Simulation summary

compound; symmetry; functional; lowest optical phonon at the zone centre (negative if imaginary) [cm⁻¹]
Hg3Sb; Pm-3m; PET-OMat-S (machine-learned potential); -26.71
In2N3Y; No. 15; PET-OMat-S (machine-learned potential); 109.0